First-principles data

Task: estimate the DFT (r2SCAN) result for SrCaTi$_4$O$_{10}$ (#1) (-3% biaxial strain parallel to (100), zero out-of-plane strain).
Answer: energy relative to the unstrained cell 21.25 meV/atom and mean in-plane stress, positive in tension -8.954 GPa

Task: estimate the DFT (r2SCAN) result for lead metastannate (#140) (+1.5% biaxial strain parallel to (001), zero out-of-plane strain).
Answer: energy relative to the unstrained cell 6.278 meV/atom and mean in-plane stress, positive in tension 5.146 GPa

Task: estimate the PET-OMAD-S (machine-learned potential) result for Ga6AlAsSb6 (R3m) (+2% biaxial strain in the (0001) plane, other dimensions held).
Answer: energy relative to the unstrained cell 8.076 meV/atom and mean in-plane stress, positive in tension 2.208 GPa

Task: estimate the DFT (r2SCAN) result for orthorhombic BaCu$_2$Se$_2$ (+2.4% biaxial strain parallel to (001), zero out-of-plane strain) (remark: doubtful).
Answer: energy relative to the unstrained cell 9.998 meV/atom

Q: What does PET-OMAD-S (machine-learned potential) give for LaNiAl (#189) ((0001) in-plane biaxial strain of +2.4%)?
A: The energy relative to the unstrained cell is 4.054 meV/atom and the mean in-plane stress, positive in tension is 0.493 GPa.

Q: What does GFN1-xTB (tight binding) give for TiPt$_8$ (#139) (-3% [110] uniaxial strain, lateral dimensions fixed)?
A: The energy relative to the unstrained cell is 9.824 meV/atom and the uniaxial stress, positive in tension is -7.074 GPa.

Task: estimate the DFT (r2SCAN) result for Ag3AsO4 (R3c) (-1% uniaxial strain along [11-20]).
Answer: energy relative to the unstrained cell 0.151 meV/atom and uniaxial stress, positive in tension -0.284 GPa

Q: What does DFT (r2SCAN) give for RuCo$_2$NiAl$_4$ (#123) ((100) in-plane biaxial strain of -1.2%) (remark: doubtful)?
A: The energy relative to the unstrained cell is 3.872 meV/atom and the mean in-plane stress, positive in tension is -4.333 GPa.

Task: estimate the SOGGA11 result for Sn$_5$SSe$_3$Te (#107) (uniaxially strained by +2% along [001]).
Answer: energy relative to the unstrained cell 4.893 meV/atom and uniaxial stress, positive in tension 3.070 GPa

Task: estimate the SevenNet-0 (machine-learned potential) result for Pb$_3$Mg$_3$SSe$_5$ (#156) (+1.5% shear, axes [0001] and [1-100]).
Answer: energy relative to the unstrained cell 0.543 meV/atom and shear stress 0.471 GPa

Q: What does DFT (r2SCAN) give for Au2CuAgIn4Te8 (Amm2) (+1% biaxial strain in the (001) plane)?
A: The energy relative to the unstrained cell is 0.920 meV/atom and the mean in-plane stress, positive in tension is 0.457 GPa.

Task: estimate the DFT-PBEsol result for FePd$_7$ (#225) ((110) in-plane biaxial strain of +2.25%).
Answer: energy relative to the unstrained cell 13.93 meV/atom and mean in-plane stress, positive in tension 6.918 GPa

Task: estimate the DFT-PBEsol result for Ag$_2$CdSnTe$_4$ (#121) (uniaxially strained by -2% along [001]).
Answer: energy relative to the unstrained cell 0.940 meV/atom and uniaxial stress, positive in tension -0.421 GPa

Q: What does PET-OMat-S (machine-learned potential) give for Fe$_2$Pt$_2$Ni$_3$ (#65) (uniaxially strained by -0.5% along [100])?
A: The energy relative to the unstrained cell is 0.232 meV/atom and the uniaxial stress, positive in tension is -1.154 GPa.

Task: estimate the DFT (r2SCAN) result for Ni$_3$Si$_4$ (#12) ((010) in-plane biaxial strain of +1.2%).
Answer: energy relative to the unstrained cell 3.306 meV/atom and mean in-plane stress, positive in tension 3.446 GPa

Q: What does MACE-MPA-0 (machine-learned potential) give for K4CdCl6 (R-3c) (+3% biaxial strain in the (0001) plane)?
A: The energy relative to the unstrained cell is 5.123 meV/atom and the mean in-plane stress, positive in tension is 0.853 GPa.